First-principles data

At the r²SCAN level, the (102) surface of CaNi2Si2 (I4/mmm) (no spin) shows a γ_surf of 1.4 J m-2.

According to r²SCAN, the (111) surface of K3WS4 (Pnma) has a γ_surf of 0.2 J m-2.

According to r2SCAN+rVV10, the (11-20) surface plane of Li₂TlMgSbSe₄ (R3m, #160) has a γ_surf of 0.6 J m-2.

According to r²SCAN, the (210) surface plane of CsBaSrLaMg₄Be₄Al₈N₁₆ (I-4, #82) has a γ_surf of 1.1 J m-2.